| Compound | Space group | System | measured | Theory | Remark | Result |
|---|---|---|---|---|---|---|
| Sc2Te3 | Immm | (010) surface, 8.7 Å film | - | HISS | - | calculated smallest direct gap 1.755 eV |
| InSb3S2Te4 | P1 | 2D sheet, 2-layer slab | - | HSE06+D3(BJ) | - | calculated smallest direct gap 1.052 eV; hole mass (harmonic mean over directions) 0.252 m_e |
| TaRb2FrTe4 | I-42m | (001) surface, 9.2 Å thick | - | HISS | - | calculated smallest direct gap 2.361 eV |
| FeAsTe | P21/c | (010) surface, 12.1 Å film | - | HSEsol | - | calculated smallest direct gap 1.448 eV |
| Ga2In3As3Sb2 | Imm2 | - | - | HSE06 hybrid DFT | - | calculated smallest direct gap 0.201 eV |
| SnLi2K2Te4 | - | slab cut parallel to the (110) plane, roughly 9 angstroms thick, using the ordered phase's crystallographic axes, outermost tellurium atoms replaced by sulfur | - | N12-SX | - | calculated smallest direct gap 2.371 eV |
| Mg2Si | Pnma | (001) surface, 4.0 Å film | bulk Mg2Si (antifluorite, Fm-3m): smallest direct gap = 2.27 eV (E0 transition at k = 0, tentative assignment, electroreflectance) | r2SCAN+D4 | doubtful: the gap is so narrow that the bands may be crossed or inverted | calculated smallest direct gap 0.063 eV |
| Hg3STe2 | Cmc21 | (010) surface, 3.8 Å thick | - | HSE06 hybrid DFT | - | calculated smallest direct gap 1.666 eV |
| ZnAg2SiO4 | I-4 | - | - | r2SCAN meta-GGA | - | calculated smallest direct gap 1.209 eV |
| BeK2Rb2As2 | - | slab cut parallel to the (11-20) plane, roughly 8 angstroms thick, using the ordered phase's crystallographic axes, outermost beryllium atoms replaced by magnesium | - | SOGGA | - | calculated smallest direct gap 0.297 eV |
| BiMgCs | P4/nmm | (100) surface, 7.5 Å thick | - | HSE06 hybrid DFT | - | calculated smallest direct gap 0.989 eV |
| MoGe2O6 | C2/c | (001) surface, 5.3 Å film | - | HSE06 hybrid DFT | - | calculated smallest direct gap 2.959 eV; largest spin moment on one atom 0.000 μB |